First-principles data

## asymmetric 27.8° grain boundary (2 -8 7)/(-10 4 1) (Σ13) in L12 Ni3Si
DFT-PBEsol results
remark: not checked against measurements; may depend on the cell's size
specific grain boundary energy: 1.4 J/m²

## the (211) twin boundary in rutile TiO2
DFT (r2SCAN) results
remark: not checked against measurements; may depend on the cell's size
interfacial energy of the grain boundary: 0.652 J/m²
V_exc/A: -0.02 Å

## Σ31 (7-32)[11-2] symmetric tilt grain boundary in fcc Rh
DFT (r2SCAN) results
remark: this method missed its lab check
specific grain boundary energy: 1.34 J/m²
excess volume divided by interface area, δV: 0.20 Å

## (42-61) TB in WC-type MoP
RPBE results
remark: not checked against measurements
interfacial energy of the grain boundary: 1.629 J/m²

## the asymmetric 56° grain boundary (-7 -3 2)/(-3 -1 6) in θ-CuAl2
RPBE results
remark: not checked against measurements
specific grain boundary energy: 0.36 J/m²

## the Σ9 (110) twist grain boundary in fcc Ir
DFT (r2SCAN) results
remark: this method missed its lab check
specific grain boundary energy: 2.028 J/m²
excess volume divided by interface area, δV: 0.38 Å

## (77-1)/(-5-57) asymmetric tilt boundary with a Σ11 misorientation about [1-10] in face-centred cubic Al
DFT-PBEsol results
remark: the same calculation in r2SCAN missed its lab check
interfacial energy of the grain boundary: 0.462 J/m²

## Σ7 (0001) twist grain boundary in hcp Ru
DFT (r2SCAN) results
remark: this method missed its lab check
interfacial energy of the grain boundary: 1.160 J/m²
V_exc/A: 0.14 Å

## the asymmetric 12.7° tilt grain boundary about [110], (-6 6 7)/(-7 7 5) in bcc Mo
DFT (r2SCAN) results
remark: not checked against measurements
specific grain boundary energy: 1.39 J/m²

## (2 -1 2)/(3 -7 14) asymmetric GB (θ = 39°) of WSi₂ (C11b)
DFT-PBEsol results
remark: not checked against measurements; a lower structure may exist
specific grain boundary energy: 2.36 J/m²

## Σ67 (337)[1-10] symmetric tilt grain boundary in fcc Au
DFT (r2SCAN) results
remark: this method missed its lab check; a lower structure may exist; may depend on the cell's size
specific grain boundary energy: 0.268 J/m²
excess volume divided by interface area, δV: 0.21 Å

## Σ5 (001) twist grain boundary in bcc W
DFT (r2SCAN) results
remark: this method missed its lab check
specific grain boundary energy: 3.017 J/m²
excess volume divided by interface area, δV: 0.27 Å

## Σ29 (730)[001] symmetric tilt grain boundary in bcc Fe
DFT-PBEsol results
remark: the same calculation in r2SCAN missed its lab check; the boundary has opposed moments
interfacial energy of the grain boundary: 2.078 J/m²

## the asymmetric 27.8° grain boundary (2 -8 7)/(-10 4 1) (Σ13) in fluorite NiSi2
RPBE results
remark: not checked against measurements
specific grain boundary energy: 0.93 J/m²

## the Σ59 (553)[1-10] symmetric tilt grain boundary in diamond-cubic C
DFT-PBEsol results
remark: not checked against measurements
interfacial energy of the grain boundary: 2.180 J/m²

## twin boundary on (103) in C54 TiSi₂, with a the shortest axis and c the longest
DFT (r2SCAN) results
remark: not checked against measurements
specific grain boundary energy: 0.776 J/m²
excess volume divided by interface area, δV: 0.08 Å

## the (111) twin boundary in MnP-type NiSi
DFT-PBEsol results
remark: not checked against measurements
interfacial energy of the grain boundary: 0.825 J/m²

## the (-101) twin boundary in monoclinic ZrO2
hybrid DFT (HSE06) results
remark: not checked against measurements
interfacial energy of the grain boundary: 0.682 J/m²

## Σ53 (6-41)[11-2] symmetric tilt grain boundary in rock-salt TiN
DFT-PBEsol results
remark: not checked against measurements
interfacial energy of the grain boundary: 2.529 J/m²

## Σ19 (116)[1-10] symmetric tilt grain boundary in bcc Nb
DFT (r2SCAN) results
remark: this method missed its lab check
specific grain boundary energy: 1.129 J/m²
excess volume divided by interface area, δV: 0.09 Å

## Σ41 (443)[1-10] symmetric tilt grain boundary in bcc Ta
RPBE results
remark: the same calculation in r2SCAN missed its lab check; may depend on the cell's size
interfacial energy of the grain boundary: 1.318 J/m²

## the asymmetric 46.8° grain boundary (1 -12 8)/(14 -3 2) (Σ19) in fluorite CoSi2
RPBE results
remark: not checked against measurements; a lower structure may exist; may depend on the cell's size
specific grain boundary energy: 1.18 J/m²

## asymmetric 105° grain boundary (-1 -7 0)/(0 0 1) in C49 ZrSi2
DFT-PBEsol results
remark: not checked against measurements
specific grain boundary energy: 0.66 J/m²

## Σ13 [0001](31-40) symmetric tilt boundary in AlB₂-type TiB₂
DFT-PBEsol results
remark: not checked against measurements
interfacial energy of the grain boundary: 2.896 J/m²

## symmetric tilt boundary Σ99 (557)[1-10] in Cu (fcc)
RPBE results
remark: the same calculation in r2SCAN missed its lab check; a lower structure may exist; may depend on the cell's size
interfacial energy of the grain boundary: 0.524 J/m²

## (10-12)[1-210] STGB in hcp Os
DFT-PBEsol results
remark: the same calculation in r2SCAN missed its lab check
interfacial energy of the grain boundary: 1.334 J/m²

## the Σ59 (7-13)[11-2] symmetric tilt grain boundary in fcc Ag
DFT (r2SCAN) results
remark: this method missed its lab check
specific grain boundary energy: 0.581 J/m²
excess volume divided by interface area, δV: 0.35 Å

## asymmetric 35° grain boundary (4 -7 7)/(-8 -3 3) in D022 Al3Ti
DFT-PBEsol results
remark: not checked against measurements
specific grain boundary energy: 1.44 J/m²

## WC(20-23) twin GB (WC prototype)
RPBE results
remark: not checked against measurements
interfacial energy of the grain boundary: 3.065 J/m²

## [1-100] symmetric tilt grain boundary with boundary plane (11-25) in hcp Ti
DFT (r2SCAN) results
remark: this method missed its lab check; a lower structure may exist; may depend on the cell's size
specific grain boundary energy: 0.673 J/m²
excess volume divided by interface area, δV: 0.08 Å

## (9 2 -1)/(-4 3 -19) asymmetric GB (θ = 88°) of MoSi₂ (C11b)
DFT-PBEsol results
remark: not checked against measurements
specific grain boundary energy: 2.24 J/m²

## asymmetric 27.8° grain boundary (2 -8 7)/(-10 4 1) (Σ13) in L12 Al3Lu
DFT-PBEsol results
remark: not checked against measurements; a lower structure may exist
specific grain boundary energy: 1.01 J/m²